HSE06 gives Sn migration by the vacancy mechanism in CaF2 in Fm-3m (path: the lowest for long-range travel, on Ca's site, paired with a vacancy of Ca, charge 0) (remark: a rival form or path lies close; not checked against measurements) a lowest principal value of the saddle's elastic dipole less the ground state's orientation average (positive if it expands the crystal) of 1.7 eV, a middle principal value of the saddle's elastic dipole less the ground state's orientation average (positive if it expands the crystal) of 10.5 eV and a highest principal value of the saddle's elastic dipole less the ground state's orientation average (positive if it expands the crystal) of 17.0 eV.
HSE06 gives diffusion of interstitial silver in tetragonal rutile tin dioxide (path: the lowest for long-range travel along one line, charge +2) (remark: the supercell may bias an open shell's anisotropy; not checked against measurements) a lowest principal value of the saddle's elastic dipole less the ground state's orientation average (positive if it expands the crystal) of -1.6 eV, a middle principal value of the saddle's elastic dipole less the ground state's orientation average (positive if it expands the crystal) of -0.2 eV and a highest principal value of the saddle's elastic dipole less the ground state's orientation average (positive if it expands the crystal) of -0.2 eV.